crystal	symmetry	case	method	remark	surface energy per unit area [J/m^2]
intermetallic CoFe(100) surface	Cmmm, #65	d_slab = 9.7 Å	PBEsol	-	2.9
orthorhombic ditungsten carbide(010) surface	-	d_slab = 6.0 Å	r2SCAN	-	3.3
monoclinic cobalt monogermanide(100) surface	C2/m, #12	d_slab = 11.4 Å	PBEsol	-	2.0
S-phase Al2CuMg(010) surface	-	d_slab = 9.2 Å	PBE+D4	doubtful: it includes the strain energy of another functional's geometry	1.3
WRuO4 (tungsten ruthenium oxide)	Cmmm, #65	(010)-oriented surface, d_slab = 10.3 Å	PW91	-	1.0
strontium diazenide (SrN2)	I4/mmm, #139	(001)-oriented surface, d_slab = 12.6 Å	PBE	-	0.5
intermetallic IrPd3(010) surface	P21/m, #11	d_slab = 5.8 Å	MACE-MPA-0 (machine-learned potential)	-	1.9
Ni2SSe	P-6m2	(11-20) surface, 7.1 Å film	PET-OMat-S (machine-learned potential)	-	0.2
L12 FePd3(111) surface	-	d_slab = 4.4 Å	PBEsol	-	1.7
ZrTiN2	R-3m	(11-20) surface, 9.3 Å film	PBEsol	-	2.8
Ba2Si3Ge	Imm2	(010) surface, 9.4 Å film	SevenNet-l3i5 (machine-learned potential)	-	0.5
W2GeSi3(010) surface	Amm2, #38	d_slab = 4.6 Å	rev-vdW-DF2	doubtful: it includes the strain energy of another functional's geometry	2.2
15R-zinc sulfide(11-20) surface	-	d_slab = 7.6 Å	PBEsol	-	0.5
Sc4AlInN6 (scandium aluminum indium nitride)	Pmmn, #59	(010)-oriented surface, d_slab = 4.7 Å	PET-MAD-S 1.6 (machine-learned potential)	-	3.2
InAlSbBi(11-20) surface	R3m, #160	d_slab = 4.6 Å	PBE	-	0.3
w-aluminum nitride(10-10) surface	-	d_slab = 21.4 Å	SevenNet-0 (machine-learned potential)	-	2.1